According to r2SCAN, the (001) surface of N4 Zr3 (No. 62) (top layer N, then N, Zr and Zr) has an empty surface state depth below E$_C$ of 0.39 eV and an average surface stress (f$_{xx}$ + f$_{yy}$)/2 (positive in tension) of -0.9 N/m. According to r²SCAN+U, the (010) surface of Ca1 Cr1 La1 O6 W1 (No. 7) (top layer 2 O, then Ca) has an empty surface state depth below E$_C$ of 0.10 eV and an average surface stress (f$_{xx}$ + f$_{yy}$)/2 (positive in tension) of 0.7 N/m. According to r2SCAN, the (10-10) surface of LaF3 (P-3c1) (ending in F over LaF, F and F) has an empty surface state depth below E$_C$ of 0.36 eV and an average surface stress (f$_{xx}$ + f$_{yy}$)/2 (positive in tension) of 1.1 N/m. At the r²SCAN+rVV10 level, the (110) surface of As1 Ba3 N1 (No. 12) (top layer BaAs, then 2 Ba) shows an empty surface state depth below E$_C$ of 0.30 eV and an average surface stress (f$_{xx}$ + f$_{yy}$)/2 (positive in tension) of 0.0 N/m. According to r²SCAN+rVV10, the (001) surface of Sr3InP3 (Pnma) (ending in Sr over Sr and P) has an empty surface state depth below E$_C$ of 0.29 eV and an average surface stress (f$_{xx}$ + f$_{yy}$)/2 (positive in tension) of -0.4 N/m. At the r2SCAN level, the (001) surface of Ruddlesden-Popper Sr$_2$SnO$_4$ (No. 139) (top layer O, then Sr) shows an empty surface state depth below E$_C$ of 0.12 eV and an average surface stress (f$_{xx}$ + f$_{yy}$)/2 (positive in tension) of 1.5 N/m. At the r²SCAN+U level, the (010) surface of AgNiF3 (Cmcm) (ending in Ag over 2 F) shows an empty surface state depth below E$_C$ of 0.69 eV and an average surface stress (f$_{xx}$ + f$_{yy}$)/2 (positive in tension) of -1.0 N/m. At the r2SCAN level, the (001) surface of tetragonal YOF (top layer a half layer of F, then Y) shows an empty surface state depth below E$_C$ of 0.47 eV and an average surface stress (f$_{xx}$ + f$_{yy}$)/2 (positive in tension) of 0.5 N/m. At the r2SCAN level, the (101) surface of CuMoO$_4$-III (top layer O, then O) shows an empty surface state depth below E$_C$ of 0.22 eV and an average surface stress (f$_{xx}$ + f$_{yy}$)/2 (positive in tension) of 0.4 N/m. According to r²SCAN+U, the (110) surface of O6 Sb1 Sn1 V1 (No. 102) (top layer 3 O, then Sn$_2$V$_2$Sb$_2$O$_6$) has an empty surface state depth below E$_C$ of 0.21 eV and an average surface stress (f$_{xx}$ + f$_{yy}$)/2 (positive in tension) of -0.3 N/m. At the r²SCAN+rVV10 level, the (100) surface of O2 Te1 (No. 15) (top layer O, then Te) shows an empty surface state depth below E$_C$ of 0.10 eV and an average surface stress (f$_{xx}$ + f$_{yy}$)/2 (positive in tension) of 0.0 N/m. According to r2SCAN, the (001) surface of Ag2 Ba1 Cu1 O8 V2 (No. 2) (top layer a half layer of Cu, then O, O, Ag, O, V, O and Ba) has an empty surface state depth below E$_C$ of 0.72 eV and an average surface stress (f$_{xx}$ + f$_{yy}$)/2 (positive in tension) of 0.2 N/m.